{"compound": "amorphous Ga0.5Ta0.5O2", "method": "r2SCAN+rVV10", "remark": "a learned potential made the glass", "mass density (ρ) [g/cc]": 6.558, "tensile modulus [GPa]": 93.495, "average cation coordination number": 5.059, "bond length averaged over all bonds [angstrom]": 1.929, "energy of formation [eV atom⁻¹]": -2.582}
{"compound": "amorphous Nb0.67Ti0.2Pb0.13O2.21", "method": "r2SCAN+rVV10", "remark": "a learned potential made the glass; this method failed its lab check; its conductivities tend to be low", "AF thermal conductivity at room temperature [W m-1 K-1]": 0.721, "heat diffusivity at room temperature [mm²/s]": 0.341}
{"compound": "amorphous hafnium silicon zirconium oxynitride (Si/(Hf+Si+Zr) = 0.15, Zr/(Hf+Si+Zr) = 0.08, N/(N+O) = 0.22)", "method": "r2SCAN+rVV10", "remark": "a learned potential made the glass; this method failed its lab check; its conductivities tend to be low", "AF thermal conductivity at room temperature [W m-1 K-1]": 0.717, "heat diffusivity at room temperature [mm²/s]": 0.306}
{"compound": "amorphous Hf0.69Ta0.31O2.16", "method": "r2SCAN+rVV10", "remark": "a learned potential made the glass", "300 K min. thermal conductivity (Cahill-Pohl) [W m-1 K-1]": 0.90, "Cahill–Pohl κ_min(T → ∞) [W m-1 K-1]": 0.99, "P-wave velocity V_P [km s⁻¹]": 4.71, "transverse sound velocity [km s⁻¹]": 2.41}
{"compound": "amorphous aluminum silicon oxynitride (Si/(Al+Si) = 0.44, N/(N+O) = 0.44)", "method": "r2SCAN+rVV10", "remark": "a learned potential made the glass", "mass density (ρ) [g/cc]": 3.01}
{"compound": "amorphous silicon yttrium aluminum titanium oxynitride (Y/(Si+Y+Al+Ti) = 0.29, Al/(Si+Y+Al+Ti) = 0.21, Ti/(Si+Y+Al+Ti) = 0.05, N/(N+O) = 0.3)", "method": "HSE06 hybrid DFT", "remark": "a learned potential made the glass", "calculated band gap E_g including band-tail states [eV]": 3.945}
{"compound": "amorphous hafnium lanthanum oxynitride (La/(Hf+La) = 0.36, N/(N+O) = 0.28)", "method": "r2SCAN+rVV10", "remark": "a learned potential made the glass; this method failed its lab check; its conductivities tend to be low", "Allen-Feldman thermal conductivity at 600 K [W m-1 K-1]": 0.848}
{"compound": "amorphous Al2O3", "system": "interstitial C, mean over sites, Fermi level at the valence band's top, against graphite", "method": "r2SCAN meta-GGA", "remark": "the same calculation in HSE06 failed its lab check; a learned potential made the glass", "defect formation energy E_f in the -3 charge state [eV]": 14.71}